First-principles data

Compound & Space group & System & Theory & Result \\
\hline
Fe5Sn & C2/m & spin-restricted & r²SCAN & volume 11.6 A^3/atom \\
TaRhCoPt & Pmmm & - & SevenNet-0 (machine-learned potential) & Voigt–Reuss–Hill shear modulus 70.77 GPa; polycrystalline Young's modulus (Hill) 194.2 GPa; VRH Poisson's ratio 0.372; isotropic aggregate VP 4.737 km s⁻¹; transverse acoustic velocity vT in polycrystalline form 2.138 km s⁻¹; ΘD (elastic) 294.9 K \\
ZnAlNO & Pmc21 & - & TASK & hole eff. mass (directional harmonic avg.) 0.996 m0 \\
CTe2 & Pa-3 & at 2 GPa & rVV10 & volume 30.5 A^3/atom \\
NaCl3 & R-3m & - & PBEsol & ΔEf -0.94 eV per atom \\
CsSnBiBr6 & P312 & - & PBEsol & K0 9 GPa \\
ordered RbTe0.75Se0.25 & Pm & (001) plane strained biaxially by -1.5% & r²SCAN & volume 38.1 A^3/atom \\
CrIrGa & P3m1 & - & MS2 & density of electronic states g(E) within roughly 0.2 eV on either side of the Fermi level 0.605 states/eV per atom; spin polarization near the Fermi level 82.53 %; maximum site-projected spin moment 3.080 Bohr magnetons \\